Simulation summary

With r²SCAN+SOC, we obtain for Cs2Ca2H2Cl3F (space group #69) an average volume per atom of 25 Å^3/atom.